Simulation summary

K2SeS [P6_3mc]; PBEsol; formation energy -0.93 eV per atom
LaFeCo2 [R-3m]; WC; density of states within about 0.2 eV of the Fermi level 1.200 states/eV per atom; mean Fermi velocity 2.248 10⁵ m/s; spin polarisation near the Fermi level -24.38 %; largest spin moment on one atom 2.070 μB
Pd9AgAu2 [P-3m1]; r2SCAN+SOC; volume 15.5 Å³ per atom
In5ScN6 [P31m]; PET-OMat-S (machine-learned potential); formation energy -0.25 eV per atom